Simulation summary

At the DFT-PBEsol level, hexagonal Mn5Ge3 [P63/mcm] shows an atomic volume of 13.0 Å³/atom.
At the OFR2 level, orthorhombic intermetallic CoPd [Pnma, orthorhombic] shows an electronic DOS in a window of about ±0.2 eV centered on the Fermi energy of 0.752 states/eV per atom, a spin polarization near the Fermi level of -62.64 % and a maximum local spin moment of 2.013 Bohr magnetons. As measured, CoPd (phase not stated) has an ordered moment of 2 μB (for Co, neutron diffraction).
According to DFT-PBEsol, triclinic intermetallic ZnCdBi₈ [P1̄, triclinic] has an atomic volume of 32.2 Å³/atom.
According to PET-MAD-S 1.6 (machine-learned potential), trigonal ZrTaGeSn [P3m1, trigonal] (remark: without LO-TO splitting) has a maximum zone-center phonon frequency (no LO-TO splitting) of 280 1/cm.
At the DFT-r2SCAN level, rhombohedral Pb₃SeO₆ [R3̄, rhombohedral] shows a mh* (harmonic average over directions) of 0.967 m0.
At the MACE-MPA-0 (machine-learned potential) level, trigonal lead tin cadmium selenide Pb₃SnCd₂Se₆ [P3̄m1, trigonal] shows an elastic constant C44 of 19.52 GPa, a Hill-averaged Poisson ratio of 0.348, a longitudinal sound velocity vl (polycrystalline) of 3.111 km/s, a transverse acoustic velocity vT in polycrystalline form of 1.501 km/s and a Debye temperature from elastic constants of 166.6 K.
According to optPBE-vdW, tetragonal Ti₂FeIr₂CuGa₂ [P4̄m2, tetragonal] (ordered P4̄m2 structure with 67% unlike-atom pairs) has a calculated energy band gap of 0.00 eV.
According to DFT-r2SCAN, D022 TiAl3 [I4/mmm] has a minimum optical phonon frequency ω_min at the Γ point (imaginary modes negative) of 206.0 1/cm.
According to PET-OMat-S (machine-learned potential), tetragonal Sr₂Ag₂PtO₂Se₂ [I4/mmm, tetragonal] has an elastic constant C44 of 19.79 GPa, a Hill-averaged Poisson ratio of 0.320, a longitudinal sound velocity vl (polycrystalline) of 3.852 km/s, a transverse acoustic velocity vT in polycrystalline form of 1.981 km/s and a Debye temperature from elastic constants of 244.6 K.
According to DFT-PBEsol, tetragonal calcium gallium oxide Ca₃Ga₂O₆ [I4/mmm, tetragonal] (+1% strain applied along the [100] axis) has a 50th-percentile optical transition energy of 8.158 eV, a strain energy per atom of 0.083 meV atom⁻¹ and an applied uniaxial stress (σ > 0 for tension) of 0.263 GPa.
At the HSE06+D3 level, cubic magnesium telluride MgTe [Fm3̄m, cubic] (remark: doubtful: two programs disagree under rev-vdW-DF2) shows a ΔE relative to P3̄m1 of -23.35 meV atom⁻¹.
According to DFT-PBEsol, orthorhombic calcium copper oxide Ca₃Cu₂O₅ [Immm, orthorhombic] ((010) biaxial strain, ε = -1%) has an atomic volume of 11.8 Å³/atom.
According to DFT-PBEsol, cubic intermetallic Zr₆CuSn [Pm3̄, cubic] (-1% strain applied along the [111] axis) has an electronic DOS in a window of about ±0.2 eV centered on the Fermi energy of 0.677 states/eV per atom, a strain energy per atom of 0.913 meV atom⁻¹ and an applied uniaxial stress (σ > 0 for tension) of -1.244 GPa.
At the DFT-r2SCAN level, TaWMo3 [Cm] (-1.2% biaxial strain in the (001) plane) shows a longest center-to-vertex distance in the Ta coordination polyhedron of 2.804 angstrom and an out-of-plane strain ε⊥ for the (001) orientation of 1.355 %.
According to DFT-HSE06, monoclinic intermetallic LaCe₂Sn₃Bi₆ [C2/m, monoclinic] (+2% strain applied along the [010] axis) has a calculated energy band gap of 0.00 eV.
According to DFT-HSE06, trigonal Cs₃H₂F [P3̄m1, trigonal] has a calculated minimum direct energy gap of 3.943 eV, a 50th-percentile optical transition energy of 11.35 eV and a ΔE relative to Cmcm of -0.03 meV atom⁻¹.
At the SCAN+rVV10 level, rhombohedral intermetallic VHg [R3̄m, rhombohedral] (remark: not the ground state; doubtful: it relaxed to a cell whose proportions differ from the given one's by over 8%) shows a magnetization M of 1.33 μB per atom.
At the SevenNet-0 (machine-learned potential) level, AgZn2GaTe4 [I-42m] shows a Hill shear modulus of 12.72 GPa, a Hill-averaged Young's modulus of 34.45 GPa, an elastic constant C11 of 51.34 GPa, an elastic constant C12 of 34.21 GPa, an elastic constant C13 of 33.73 GPa and an elastic constant C33 of 48.60 GPa.
At the PET-MAD-S 1.6 (machine-learned potential) level, monoclinic titanium aluminum gallium nitride Ti₆AlGa₂N₃ [C2/m, monoclinic] shows an atomic volume of 13.0 Å³/atom.
At the DFT-r2SCAN level, monoclinic intermetallic BaMgZnGa₂ [C2, monoclinic] shows an atomic volume of 23.7 Å³/atom.
At the DFT-HSE06 level, orthorhombic ScB₂C [Pmma, orthorhombic] (remark: doubtful: it includes the strain energy of another functional's geometry) shows a formation energy of -0.47 eV per atom.
At the SevenNet-l3i5 (machine-learned potential) level, wurtzite ZnSe [P6₃mc, hexagonal] (from an initial WZ structure) shows a relative energy E_rel vs. the P63mc (form 1) polymorph of 7.12 meV atom⁻¹.
According to PBEsol+SOC, tetragonal NpOSe [P4/nmm, tetragonal] (+1.6% strain applied along the [100] axis) (remark: doubtful) has an electronic DOS in a window of about ±0.2 eV centered on the Fermi energy of 1.505 states/eV per atom.
At the WC level, orthorhombic CuSbTe₂ [Cmmm, orthorhombic] (remark: doubtful) shows an avg. Fermi velocity vF of 7.167 10⁵ m/s.